Computed values

DFT (r2SCAN) predicts that Si: the Si(001) surface with 2 F added, structure 4ecd0e has a net change in energy since the start of -0.28 eV.